Computed values

Compound	Symmetry	Case	Functional	Remark	Result
sapphire (aluminum oxide)	-	v_O-v_Al pair	HSE06	v_Al–v_O(+3) can rearrange into a lower defect; the host may rearrange around v_Al–v_O(+3)	net spin moment (charge +3) 2 μB
baddeleyite-type hafnia	-	Zr_Hf	HSE06	-	net spin moment (charge 0) 0 μB; net spin moment (charge -1) 1 μB
monoclinic zirconium dioxide	-	F_i-Al_Zr pair	HSE06	Al_Zr–F_i(0) can rearrange into a lower defect; Al_Zr–F_i can rearrange into a lower defect	net spin moment (charge 0) 0 μB
diamond cubic silicon	-	H_i-Al_Si pair	HSE06	-	net spin moment (charge 0) 0 μB
α-quartz silicon dioxide	P3_221, trigonal	Li_i-Hf_Si pair	HSE06	-	net spin moment (charge +1) 0 μB
monoclinic gallium(III) oxide	-	Zr_Ga-Cl_O pair	HSE06	-	net spin moment (charge +2) 0 μB
wurtzite gallium(III) nitride	P6_3mc, hexagonal	H_i-C_Ga pair	HSE06	-	net spin moment (charge +2) 0 μB; net spin moment (charge 0) 0 μB